Computed values

We ran HSE06-D3(BJ)//r2SCAN+rVV10 on the reaction Mo(CO)5* + H2 → Mo(CO)4(H2)* + CO on β-Si3N4(0001) with 6.0 OH and 6.0 NH per nm², carrying the product of Mo(CO)6 → Mo(CO)5* + CO (1.50 nm² cell) (remark: not checked against measurements; the slab has a lower form) and found that its reaction energy to the adsorbed products, relative to the separated reactants is 0.68 eV, its E(separated products) − E(separated reactants) is 0.91 eV and its desorption energy of the gaseous by-product is 0.24 eV. When CF2* → CF* + F* on Ir(111) is calculated with r2SCAN+rVV10//rev-vdW-DF2 (remark: not checked against measurements), the reaction energy E_rxn, non-interacting separate adsorbates is -0.62 eV. We ran rev-vdW-DF2 on the reaction SiH2I* → SiHI* + H* on Mo/Si-terminated tetragonal MoSi2(110) (remark: not checked against measurements) and found that its reaction energy E_rxn, non-interacting separate adsorbates is 0.16 eV. We ran HSE06-D3(BJ)//r2SCAN+rVV10 on the reaction [C4H9O3P]H* + MoCl5 → [C4H9O3P]MoCl4* + HCl at a full inhibitor layer of butylphosphonic acid (bound by BuPO3H2 + OH* → PC4H10O3* + H2O; 3.4 per nm²) on a-SiO2 slab with 4.1 surface OH per nm² (1.45 nm² cell) (remark: not checked against measurements; a chelated product may be lower; one patch of a glass that a learned potential made; the slab has a lower form) and found that its reaction energy to the adsorbed products, relative to the separated reactants is -0.77 eV and its E(separated products) − E(separated reactants) is -0.10 eV. When the ligand transfer O* + MoF6 → O-MoF5* + F*, which hands F to a top Ga atom (originally bonded to 3 O) on bare beta-Ga2O3(010) (1.37 nm² cell) is calculated with rev-vdW-DF2//r2SCAN+rVV10 (remark: not checked against measurements; the surface is metastable, as it has a lower form), the energy of the product relative to the separated reactants is -2.04 eV. We ran RPBE//rev-vdW-DF2 on TiNI3(a) → TiNI2(a) + I(a) on TiN(100)-N/Ti (remark: this method puts whole depositions too far uphill) and found that its reaction energy E_rxn, non-interacting separate adsorbates is -0.19 eV. We ran r2SCAN+rVV10 on the reaction As-Se + H2O → As-OH + H-Se of one molecule with one As-Se bond in As2Se3 in the amorphous state (lowest found in a search over such bonds) (remark: this method missed its lab check on reaction energies; a learned potential made the glass; includes a lasting rearrangement of the glass) and found that its energy change on reaction, starting from the free gas and the gas-free glass (negative when favoured) is 0.23 eV. When the reaction CH3CH2CH3* → CH3CH2CH2* + H* on Si-terminated TaSi2(10-12) is calculated with rev-vdW-DF2 (remark: not checked against measurements), the reaction energy E_rxn, non-interacting separate adsorbates is -0.20 eV.